{"formula": "Al1 O6 Y3", "sg": "Cm", "xc": "PBE", "mean distance from the Y site to its first shell of neighbours [Å]": 2.256}